## β-Si3N4(10-10) surface bearing 4.5 NH2 and 4.5 NH per nm², with 6.0 HF per nm² adsorbed, reaction HF(g) → HF(surface, split or whole), 1.32 nm² surface cell
rev-vdW-DF2//r²SCAN+rVV10 results
remark: not checked against measurements
average ΔE of reaction over the coverage range from zero to the present coverage: -1.34 eV
ΔEr averaged over the coverage interval starting at 4.5 nm⁻² and ending at this coverage: -1.05 eV

## bare, unpassivated (-111) surface of the monoclinic polymorph of ZrO2, surface Zr atom (bonded to 6 O, and to O of the adsorbate; 1.3 Å below the adsorbate-free surface's top heavy atom) beside intact adsorbed EtCOOH, coverage 0.75 × 10¹⁴ cm⁻²
r²SCAN ΔSCF on r²SCAN+rVV10 geometries results
remark: its lab check passed, but had no case like this; at best metastable, as a reacted form is lower; a bond of the surface opens; less sure for a transition metal in a compound
Zr 3d5/2 BE shift from the substrate signal: 0.09 eV
Zr 3d5/2 initial-state shift vs. the substrate line: -0.03 eV
Zr 3d5/2 final-state shift vs. the substrate line: 0.12 eV

## TiN(111) where the next N layer is entirely NH, reaction N-H* + ZrCl4 → N-ZrCl3* + HCl (first ligand exchange), 0.93 nm² surface cell
r²SCAN+rVV10 results
Zr-N bond length of the newly formed bond in the product: 2.11 Å

## intermediate in the aqueous cleavage of the Si-O bond of Si(OH)2-O in the ring Si(OH)2O(SiH2O)2 (a cluster model of strained SiO2) by water (helped by NH3), 3 further explicit waters, etchant at 1 mol/L, associative path; at this point: adduct
B3LYP-D4/C-PCM results
length of the Si–O bond to the leaving group: 1.679 Å

## the reaction SiHF3* → SiF3* + H* on Co/Si-terminated CoSi2(110)
optB88-vdW//rev-vdW-DF2 results
remark: the same calculation in rev-vdW-DF2 missed its lab check; it probably has a faster way to split
forward barrier Ea,fwd, referenced to the adsorbed reactant: 0.59 eV
transition-state energy relative to the gas-phase reactant: 0.30 eV

## clean (111) surface of Cu2O, surface Cu atom (bonded to O, and to C of the adsorbate; 0.7 Å below the adsorbate-free surface's top heavy atom) beside reacted SiMe3Cl (split into C3H9Si (on Cu and O) and Cl (on Cu)), coverage 0.81 × 10¹⁴ cm⁻²
r²SCAN ΔSCF on r²SCAN+rVV10 geometries results
remark: its lab check passed, but had no case like this; another termination may be more stable; the surface is metastable, as it has a lower form; includes a rearrangement of the slab; its calibration, in a metal, may not carry over; other products may be lower; less sure for a transition metal in a compound
BE(Cu 2p3/2) relative to E_vac of the surface prior to adsorption (single-line experimental calibration): 937.78 eV

## As at the Σ17 (530)[001] symmetric tilt grain boundary in bcc Mo, one solute atom per 0.87 nm²
RPBE results
remark: only its sign in r2SCAN was checked against measurements
change in Griffith work of interfacial separation per solute atom (Rice-Wang, negative if embrittling), solute at the energetically preferred site on either fracture surface: -2.30 eV

## substitutional H on an O site in amorphous indium silicon oxide (In/Si = 5/1), averaged over 4 sites with neighbourhood 2 In + 1 Si
HSE06 results
remark: a learned potential made the glass; not checked against measurements; in r2SCAN it would probably ionise first at some sites
lowest saddle-point energy relative to the metal-bound H state for a single hop to a hydroxyl, q = +1: 1.57 eV

## GeO2 (amorphous), one NH3 molecule, at one cell's bottleneck, in a ring of 11 Ge and 11 O atoms, centred 2.21 Å from the nearest atom of the undisturbed glass, closest contact H to O 1.84 Å, at the transition state
r²SCAN+rVV10 results
remark: a learned potential made the glass; a lower path may be missing
molecular Bader charge: 0.06 e
maximum intramolecular bond distance: 1.020 Å
max. atomic displ. (host atoms): 0.50 Å
strain energy stored in the glass: 0.68 eV

## O at the Σ5 symmetric tilt GB in bcc W with boundary plane (310) and tilt axis [001], interstitial site, solute coverage 1.26 atoms/nm²
LAK + Landauer transport results
remark: the same calculation in r2SCAN missed its lab check on pure metals' clean boundaries; may not be converged
segregation-induced change in GB specific resistance: 0.28 fΩ m²
areal resistance: 1.56 fΩ m²
mean electron reflection probability: 54.4 %
ballistic Landauer conductance per unit area: 0.3488 ×10¹⁵ S/m²

## (Zn, Ge) co-doped layered hexagonal GaN with 12.5% Zn and 12.5% Ge on the cation sites, layers held flat, fully relaxed Ga36Zn6Ge6N48 supercell, one special quasi-random structure
HSE06 on r²SCAN+rVV10 geometries results
remark: not checked against measurements
energy relative to the wurtzite-type (B4) structure: 453.7 meV per formula unit

## the gas-phase protolysis CoCl2 + CH3OH → Co(CH3O)Cl + HCl
ωB97X-D3(BJ) results
ΔSr(T = 298 K, P = 1 bar): 13.9 J/(mol K)
ZPE contribution to the enthalpy of reaction: -11.9 kJ/mol